First-principles data

GePbSi3 (R3m) was studied in PET-OMat-S (machine-learned potential), where its shear modulus (VRH average) equals 32.09 GPa, its Young's modulus (Voigt–Reuss–Hill average) equals 81.06 GPa, its elastic stiffness coefficient c11 equals 102.6 GPa, its elastic stiffness coefficient c12 equals 34.65 GPa, its elastic stiffness coefficient c13 equals 30.05 GPa and its elastic stiffness coefficient c33 equals 118.7 GPa.

Cu2Ni3W (P4/mmm) was studied in PET-OMat-S (machine-learned potential), where its shear modulus (VRH average) equals 75.91 GPa, its Young's modulus (Voigt–Reuss–Hill average) equals 200.8 GPa, its elastic stiffness coefficient c11 equals 290.8 GPa, its elastic stiffness coefficient c12 equals 125.0 GPa, its elastic stiffness coefficient c13 equals 164.2 GPa and its elastic stiffness coefficient c33 equals 216.1 GPa.